Simulation summary

[RuO₃(C₂H₅NO₂)(H₂O)](aq), trigonal bipyramidal, triplet, ligand bound by 1 amine N, protonated at carboxyl O; ligand, in any protonation state: glycinate
functional: ωB97M-V/SMD//B3LYP-D4 with no outer waters
Wiberg bond order of the Ru–N(amine) bond: 0.43
WBI_min(Ru–O_oxo): 1.26
max WBI(Ru–O_oxo): 1.28
Ru–O(water) Wiberg bond order: 0.23